Calculated properties

At the r²SCAN level, Rb3TiF7 [P4/mbm, no. 127] shows a distance between the nearest titanium and fluorine atoms of 1.87 Å and a distance between the nearest rubidium and fluorine atoms of 2.77 Å.
According to r²SCAN, ScMgPd2Ga2 [P-3m1, no. 164] has a distance between the nearest palladium and gallium atoms of 2.53 Å, a distance between the nearest magnesium and palladium atoms of 2.91 Å and a distance between the nearest scandium and gallium atoms of 2.96 Å.